Calculated properties

crystal & case & method & strain energy E$_s$ [meV atom⁻¹] & average in-plane stress (σ$_{xx}$ + σ$_{yy}$)/2 (tensile > 0) [GPa] \\
\hline
rock-salt CeN & biaxially strained by -0.5% in the (111) plane & MACE-MPA-0 (machine-learned potential) & 0.685 & -1.370 \\